We ran LAK on C (Fd-3m) and found that its computed bandgap is 4.70 eV. Measurements on it find a band gap of 5.48 eV (diamond, CVD).